Calculated properties

a free-standing (001) film of 6 cation layers cut from monoclinic (P21/c) HfO2 (with 1 × (3 O replaced by 2 N) on each face per 26 Å² cell) was studied in PBEsol on r2SCAN+rVV10 geometries (remark: not checked against measurements), where its surface energy γ (mean of both faces, relative to the crystal and free NH3 and H2O at 0 K) equals 4.7 J m-2, its total energy referenced to the monoclinic (P21/c) bulk crystal and isolated NH3 and H2O at T = 0 K equals 1287.9 meV per cation, its reaction energy per 3 O replaced by 2 N in the bare film, consuming NH3 and releasing H2O (negative if favorable) equals 4.931 eV and its absolute vacuum-level difference between the two surfaces equals 0.00 eV.